First-principles data

| Compound | Space group | Case | Functional | N(E) within ~0.2 eV of E_F [states/eV per atom] |
|---|---|---|---|---|
| CaSn₂ (11-20) | R-3m | film thickness 8.8 Å | LDA | 0.649 |